First-principles data

Calculations on tris(acetylacetonato)iridium adsorbed on a full inhibitor layer of (dimethylamino)trimethylsilane (bound by SiMe3(NMe2) + H* → SiC3H9* + C2H7N; 2.8 per nm²) on OH-terminated amorphous SiO<sub>2</sub> (4.1 OH nm⁻²) (1.45 nm² cell) with transition-state theory on optB88-vdW//r²SCAN+rVV10 (remark: not checked against measurements; crowded by its periodic images; one patch of a glass that a learned potential made; the slab has a lower form; with estimated vibrations) yield an Arrhenius activation energy for molecular desorption (250 °C) of 1.13 eV, a log10[k<sub>des</sub>,mol (s⁻¹)] at 150 °C of 5.4, a log10[k<sub>des</sub>,mol (s⁻¹)] at 250 °C of 8.0 and a log10[k<sub>des</sub>,mol (s⁻¹)] at 350 °C of 9.7.